First-principles data

Ag3Te (I4/mmm), (100) slab, 10.7 Å thick film | EV93 | near-Fermi-level density of states (DOS, window half-width ≈ 0.2 eV): 0.171 states/eV per atom
Pt3TeS5, neutral platinum vacancy (next to 5 S and 1 Te) in a sheet, 27 atoms per supercell, pure elements as reference | SG4 (remark: doubtful: it includes the strain energy of another functional's geometry) | formation energy: 2.2 eV